- Sr2CuCrO3S (space group P4/nmm): r²SCAN average volume per atom 14.6 Å3/atom
- Sc3GaO (space group Cmcm): r2SCAN+rVV10 average volume per atom 16.5 Å3/atom